{"compound": "near-interface C dangling bond backed by three Si, SiO2 on the polar faces of 4H-SiC, model 2", "system": "0.8 Å into the 4H-SiC from interface 2, the C face, (000-1), of 4H-SiC against SiO2, total charge 0, reaction: C• + H2 → C-H + H", "method": "HSE06", "remark": "one path at one site in one model; the start is hardly a minimum; this method missed its lab check", "forward barrier [eV]": 0.01, "reaction energy (final less initial state) [eV]": -0.15}